Computed values

The reaction GeH3SiH3(g) → GeH3* + SiH3* (dissociative adsorption; the two halves go to facing atoms of two dimer rows) at whichever two nearby dimer atoms give the lowest path (bare Ge and bare Ge) on clean (001) surface of germanium with 2×1 periodicity (2.56 nm² slab cell) was studied in rev-vdW-DF2//r2SCAN+rVV10 (remark: not checked against measurements), where its adsorption energy before reaction (negative if bound) equals -0.51 eV, its reaction energy (from the separated reactants to the product) equals -1.24 eV and its reaction energy (from the separated reactants to the product, at the best site found) equals -1.61 eV.
The etch step (*O)SiF3 + H2O(g) → *OH + SiF3(OH)(g) (H2O breaking the last Si-O back bond; once the site has reacted with 2 HF) on α-SiO2 (quartz) (10-10) with 7.6 vicinal Si–OH per nm² (periodic slab with a lateral area of 1.31 nm²) was studied in RPBE//r2SCAN+rVV10 (remark: not checked against measurements), where its adsorption energy before reaction (negative if bound) equals -0.32 eV, its reaction energy (from the separated reactants to the separated products) equals -0.42 eV, its reaction energy (from the separated reactants to the separated products, at the best site found) equals -0.49 eV, its reaction energy (from the separated reactants to the adsorbed products, before desorption) equals -0.55 eV and its desorption energy of the gaseous product equals 0.13 eV.